Simulation summary

| formula | space group | system | method | result |
|---|---|---|---|---|
| ordered Cd0.75Hg0.25S0.5Se0.5 | #160 | sheared by +1.12% between the [0001] and [11-20] axes | PET-OMat-S (machine-learned potential) | E_strained − E_unstrained 0.129 meV/atom; τ_shear 0.143 GPa |
| Ga2 Mn1 Ni3 | #164 | -0.75% (0001) biaxial strain | SevenNet-0 (machine-learned potential) | E_strained − E_unstrained 1.211 meV/atom; average in-plane stress (σxx + σyy)/2 (tensile > 0) -2.134 GPa |